Simulation summary

At the DFT (LDA) level, MgVO3 in Cmcm (+1.6% biaxial strain in the (100) plane) shows a largest local spin magnetic moment μ_spin of 1.111 μB.

According to DFT (r2SCAN), FeCu3C6N6 in No. 162 has a largest local spin magnetic moment μ_spin of 0.494 μB.

According to PBEsol+SOC, BaNiZnF6 in No. 149 has a largest local spin magnetic moment μ_spin of 1.665 μB and a largest magnitude of the atomic orbital moment μL of 0.159 μB.

According to optB88-vdW+U, SrCuO6I in P312 has a largest local spin magnetic moment μ_spin of 0.901 μB.

According to hybrid DFT (HSE06), CoSnF6 in No. 148 has a largest local spin magnetic moment μ_spin of 2.754 μB.

According to optB86b-vdW+SOC, La2FeAlO6 in No. 87 (remark: not the ground state) has a largest local spin magnetic moment μ_spin of 2.253 μB and a largest magnitude of the atomic orbital moment μL of 0.187 μB.

At the r2SCAN+rVV10 level, TiWS2Te2 in No. 187 ([11-20] axis strained uniaxially by +1%) shows a largest local spin magnetic moment μ_spin of 0.097 μB, a strain energy of 0.920 meV/atom and a tension-positive uniaxial stress of 1.351 GPa.

At the PBEsol+U level, CsLiMnTe2 in I-4m2 (+1.6% biaxial strain in the (001) plane, other dimensions held) (remark: not the ground state) shows a largest local spin magnetic moment μ_spin of 4.542 μB.

At the HSE12s level, antiperovskite Co3InN shows a largest local spin magnetic moment μ_spin of 1.325 μB.

At the HSE06+D3(BJ) level, NdHI2 in P63/mmc (+1.5% shear strain between [11-20] and [0001]) shows a largest local spin magnetic moment μ_spin of 2.845 μB.

At the DFT (LDA) level, Cs2V2Br5Cl in Amm2 (remark: not the ground state) shows a largest local spin magnetic moment μ_spin of 2.874 μB.

At the hybrid DFT (HSE06) level, CdHgVO4 in No. 8 shows a largest local spin magnetic moment μ_spin of 0.803 μB.

At the AM05+U level, MgMnCu4Si2S8 in No. 6 shows a largest local spin magnetic moment μ_spin of 4.513 μB.

According to DD-RSH-CAM, Mg3NiO4 in Pm-3m has a largest local spin magnetic moment μ_spin of 1.818 μB.

According to HSE06+D3(BJ), V4I3Br5 in No. 8 (remark: not the ground state) has a largest local spin magnetic moment μ_spin of 2.698 μB.

According to HSE12, TaMnCrS6 in No. 8 has a largest local spin magnetic moment μ_spin of 3.540 μB.